First-principles data

- rock-salt SnS (space group No. 225), -1% (001) biaxial strain: DFT (PBEsol) (remark: without LO-TO splitting) maximum zone-center phonon frequency (no LO-TO splitting) 64 cm^-1
- MgB2TiO6 (space group No. 148): DFT (PBEsol) ρ 3.469 g/cm³, mean NN distance 1.515 Å, lattice parameter a 4.657 Å, c-axis lattice parameter 14.51 Å, ⟨d_NN⟩ (Mg site, 6-fold coordination) 2.119 Å
- Cd4S3Se (space group Cm), at 4 GPa: HSE06@PBE theoretical band-gap energy 1.9 eV
- LiAl2 (space group Fm-3m): RPBE near-Fermi-level density of states (DOS, window half-width ≈ 0.2 eV) 0.389 states/eV per atom, average Fermi velocity 10.82 10⁵ m/s
- hcp Co (space group No. 194): DFT-LDA lowest zone-centre optic mode frequency (negative when imaginary) 177.1 cm^-1
- rutile-type WO2: PBE+D3(BJ) near-Fermi-level density of states (DOS, window half-width ≈ 0.2 eV) 0.294 states/eV per atom, G_VRH 151.6 GPa, VRH Young's modulus 389.0 GPa, relative energy E_rel (reference: P63/mmc structure) 36.74 meV atom⁻¹
- In2GaAlSe6, sheet, +3% biaxial strain in its plane: revPBE+D3(BJ) conduction band minimum below the vacuum level 4.5 eV
- Ag6SnSb (space group No. 25), +2% (001) biaxial strain: DFT (PBEsol) mean atomic volume 19 Å³ per atom
- In2GaAl3P6 (space group No. 8): DFT (PBE) theoretical lowest direct band-gap energy E_dir 1.551 eV
- RhCoAl2 (space group C2/m): PET-OMat-S (machine-learned potential) (remark: not the ground state; without LO-TO splitting) maximum zone-center phonon frequency (no LO-TO splitting) 366 cm^-1
- Rb5AgSe3 (space group P-62m): DFT (PBE) lowest zone-centre optic mode frequency (negative when imaginary) 20.00 cm^-1
- Pd5NiGe3 (space group No. 38), -1.6% (001) biaxial strain: r2SCAN meta-GGA lattice parameter a 3.472 Å, unit-cell parameter b 11.26 Å, c-axis lattice parameter 6.623 Å, ρ 10.37 g/cm³, mean NN distance 2.453 Å, smallest first-neighbour distance of nickel 2.382 Å